Computed values

Calculations on tungsten phosphide (WP) (I41md) with HSE06 (remark: without LO-TO splitting) yield a highest zone-center phonon frequency of 465 cm⁻¹. With LDA, we obtain for Al2Ir6Zn3Zr (Immm) (ε_biax = +1.5% in the (100) plane) a theoretical band gap of 0.00 eV. With SevenNet-0 (machine-learned potential), we obtain for CoRe2Sn3 (Cmmm) a lowest optical phonon at the zone centre (negative if imaginary) of -60.82 cm⁻¹. With LDA, we obtain for Cr2V (Fd-3m) a formation energy of 0.05 eV per atom. With r2SCAN, we obtain for La3Lu2S3Se3Y (Cm) (remark: without LO-TO splitting) a highest zone-center phonon frequency of 296 cm⁻¹. With PBEsol, we obtain for ordered Cd0.75Zn0.25Te (P-43m) (remark: without LO-TO splitting) a highest zone-center phonon frequency of 166 cm⁻¹. Calculations on Cd2Li2Rb2SSe3 (C2) with r2SCAN yield a theoretical smallest direct gap of 2.165 eV. With EV93, we obtain for GeInSbSe (P3m1) (remark: doubtful) a mean electronic relative permittivity of 10.84 and a long-wavelength refractive index (mean over directions) of 3.292. With PBEsol, we obtain for Hf3PtS7Te (R3m) an elastic constant C33 of 92.20 GPa, an elastic constant C44 of 24.64 GPa, a Poisson's ratio (Hill average) of 0.254, a longitudinal speed of sound in a polycrystal of 3.453 km/s, a transverse speed of sound in a polycrystal of 1.983 km/s and an elastic Debye temperature of 233.3 K. With r2SCAN, we obtain for Ge2NiY (Amm2) a density of states within about 0.2 eV of the Fermi level of 0.459 states/eV per atom and a mean Fermi velocity of 3.724 10⁵ m/s. Calculations on Ga2HfN2Ta3 (P3m1) with r2SCAN yield a formation energy of -0.80 eV per atom. With HSE12s+SOC, we obtain for Mo5Ta3 (P4/mmm) a theoretical band gap of 0.00 eV. With PET-OMAD-S (machine-learned potential), we obtain for PbSSeSr (R3m) a volume of 27.8 Å³ per atom. Calculations on GaRu2V (P4/mmm) with HSE06 yield a density of states within about 0.2 eV of the Fermi level of 0.192 states/eV per atom, a mean Fermi velocity of 4.211 10⁵ m/s, a shear modulus (Hill average) of 140.0 GPa, a Young's modulus (Hill average) of 357.7 GPa, an elastic constant C11 of 425.6 GPa and an elastic constant C12 of 198.4 GPa. With r2SCAN, we obtain for MoVW2 (F-43m) a formation energy of -0.10 eV per atom. Calculations on cadmium indate (CdIn2O4) (P-42m) with HSE06 yield a theoretical band gap of 2.17 eV. Calculations on Ag2S4SiZn (Pmn21) with PBEsol yield a formation energy of -0.51 eV per atom. With r2SCAN, we obtain for ordered RuGa0.5Al0.5 (Fm-3m) (remark: without LO-TO splitting) a highest zone-center phonon frequency of 322 cm⁻¹. With PBEsol, we obtain for GaMo2Ni (F-43m) (with the lattice vectors of Fe2NiGa) (remark: without LO-TO splitting) a highest zone-center phonon frequency of 320 cm⁻¹. Calculations on InNbO4 (Cmcm) with SCAN (remark: doubtful: it includes the strain energy of another functional's geometry) yield a formation energy of -2.30 eV per atom. Calculations on AcBrS (P4/nmm) with r2SCAN yield a static dielectric constant of 12.0. Calculations on zinc tin phosphide (ZnSnP2) (P-4m2) (ε_biax = -0.8% in the (001) plane) with SCAN yield a volume of 22.3 Å³ per atom. With PBEsol, we obtain for AgInTe3Zr (P21/m) a shear modulus (Hill average) of 19.03 GPa, a Young's modulus (Hill average) of 47.83 GPa, a Poisson's ratio (Hill average) of 0.257, a longitudinal speed of sound in a polycrystal of 2.904 km/s, a transverse speed of sound in a polycrystal of 1.662 km/s and an elastic Debye temperature of 181.1 K. Calculations on LaMo2N6Y (Amm2) (biaxially strained by -2.25% in the (010) plane, cell otherwise fixed) with SevenNet-0 (machine-learned potential) yield an energy relative to the unstrained cell of 11.60 meV/atom and a mean in-plane stress, positive in tension of -5.962 GPa. With HSE12, we obtain for AuCuGe2Sr (I-4m2) (biaxially strained by +2.25% in the (001) plane, cell otherwise fixed) (remark: without LO-TO splitting) a highest zone-center phonon frequency of 211 cm⁻¹. With MACE-MPA-0 (machine-learned potential), we obtain for BaI6K2Sn (R3) (uniaxially strained by -0.8% along [11-20]) an energy relative to the unstrained cell of 0.103 meV/atom and a uniaxial stress, positive in tension of -0.080 GPa. Calculations on AlFrO2 (Fd-3m) with r2SCAN yield a static dielectric constant of 10.6. Calculations on ordered ZnSe0.8Te0.2 (Imm2) with PET-OMAD-S+D3(BJ) (machine-learned potential) yield a bulk modulus of 64 GPa. Calculations on BeCdHgSe3 (Imm2) with WC yield a mean electron effective mass of 0.05 electron masses. Calculations on Cs6H4IBr (C2/m) with MS-B86bl (remark: doubtful) yield a hole mass (harmonic mean over directions) of 1.630 m_e. With LDA, we obtain for Ga2SSe2 (Imm2) a theoretical band gap of 1.04 eV. Calculations on ordered GaTe0.5Se0.5 (P-6m2) (uniaxially strained by +2.4% along [11-20]) with HSE06+D3 yield a lowest optical phonon at the zone centre (negative if imaginary) of 16.29 cm⁻¹.